Calculated properties

tetragonal Zr3Al2 (#136), Ti_Zr center (site 2 of 3), on 1 of 24 sublattice sites
functional: r²SCAN
DOS within ~0.4 eV of E_F: 0.940 states/eV per atom

triclinic Pd5Se2 (#2), S_Se center, on 1 of 8 sublattice sites
functional: r²SCAN
substitution energy E_sub: -0.1 eV

monoclinic ZrTe3 (#11)
functional: rev-vdW-DF2
DOS within ~0.4 eV of E_F: 0.356 states/eV per atom

orthorhombic Pd5Ag (#65)
functional: r²SCAN+D3(BJ)-ATM+SOC
calculated band-gap energy: 0.0 eV

TaWMo3N5 (P3m1)
functional: r²SCAN
DOS within ~0.4 eV of E_F: 0.490 states/eV per atom

rhombohedral Zr5C4 (#166), (10-11) surface plane, d_slab = 5.7 Å
functional: r²SCAN
workfunction: 3.4 eV

Ta4Al2CN (P-3m1), (11-20) surface, 6.0 Å film
functional: r²SCAN+SOC
calculated band-gap energy: 0.0 eV

Ag3Sn, (0001) film, about 7 Å thick
functional: LDA (VWN)
remark: doubtful
DOS within ~0.2 eV of E_F: 0.323 states/eV per atom

monoclinic Li2TeS3 (#14), (010) surface plane, d_slab = 5.7 Å
functional: GGA-PBEsol
electron affinity χ: 3.7 eV

monoclinic Ba2HfTe4 (#11), vanadium substitutional on Hf, on 1 of 4 sublattice sites
functional: r²SCAN
remark: doubtful
calculated gap between the highest occupied and lowest unoccupied levels: 0.354 eV

tetragonal Mn2Fe5Ni7 (#123)
functional: r²SCAN
DOS within ~0.4 eV of E_F: 0.590 states/eV per atom
spin polarisation near the Fermi level: -38.20 %
highest spin moment of any atom: 3.417 μ_B

B82-Zr2Al
functional: revTPSS
DOS within ~0.4 eV of E_F: 0.942 states/eV per atom

orthorhombic La3Co (#62)
functional: SevenNet-0 (machine-learned potential)
heat of formation: -0.1 eV per atom

GdNbO4 (I41/amd)
functional: r²SCAN
highest spin moment of any atom: 6.753 μ_B

Zr8NO2, (10-10) film, about 12 Å thick (on the ordered crystal's own axes)
functional: HSEsol
DOS within ~0.2 eV of E_F: 0.618 states/eV per atom

orthorhombic W2Si (#70), Al_Si center, on 1 of 12 sublattice sites
functional: GGA-PBEsol
substitution energy E_sub: 1.0 eV